DFT results

1. β-Ga2O3 in C2/m, no. 12, complex formed by zinc at the gallium position and lithium in an interstitial position, charge +1, spin 1/2, on the Ga site with 4 O at a mean 1.84 Å, about C1 symmetry, nucleus: Li with 4 O at 1.74 to 2.12 Å, 1 Ga at 2.27 Å and 1 Zn at 2.27 Å, part of the defect, 3.55 Å from the atom with the most spin: hybrid DFT (HSE06) contact hyperfine coupling to the lithium-7 nucleus -0.08 MHz, axial component b of the ⁷Li hyperfine tensor (A∥ = A_iso + 2b) 0.47 MHz, nuclear quadrupole coupling constant of lithium-7 -0.32 MHz, nuclear quadrupole coupling asymmetry η 0.15, N↑ − N↓ in the atom's Voronoi cell 0.000 electrons
2. monoclinic HfO2 in P21/c, Sr on Hf's site next to interstitial Li, charge 0, spin 1/2, about C1 symmetry, nucleus: Li with 4 O at 1.83 to 2.01 Å and 3 Hf at 2.57 to 2.76 Å, part of the defect, 2.79 Å from the atom with the most spin: DD-PBE0 on HSE06 geometries (remark: this charge is never the stable one) contact hyperfine coupling to the lithium-7 nucleus -1.80 MHz, axial component b of the ⁷Li hyperfine tensor (A∥ = A_iso + 2b) 1.63 MHz, nuclear quadrupole coupling constant of lithium-7 -0.25 MHz, N↑ − N↓ in the atom's Voronoi cell -0.004 electrons
3. hexagonal GaN, complex formed by germanium at the gallium position and lithium at the gallium position, charge 0, spin 1/2, about Cs symmetry, nucleus: Li with 3 N at 1.95 to 2.01 Å, part of the defect, 2.43 Å from the atom with the most spin: r2SCAN on HSE06 geometries contact hyperfine coupling to the lithium-7 nucleus -7.34 MHz, axial component b of the ⁷Li hyperfine tensor (A∥ = A_iso + 2b) 2.29 MHz, nuclear quadrupole coupling constant of lithium-7 -0.38 MHz, N↑ − N↓ in the atom's Voronoi cell 0.018 electrons
4. w-AlN, complex formed by lithium at the aluminum position and titanium at the aluminum position, charge -2, spin 1/2, about Cs symmetry, nucleus: Li with 4 N at 1.99 to 2.08 Å, part of the defect, 2.9 Å from the atom with the most spin: DD-PBE0 on HSE06 geometries contact hyperfine coupling to the lithium-7 nucleus -0.27 MHz, axial component b of the ⁷Li hyperfine tensor (A∥ = A_iso + 2b) 1.20 MHz, nuclear quadrupole coupling constant of lithium-7 -0.12 MHz, N↑ − N↓ in the atom's Voronoi cell 0.004 electrons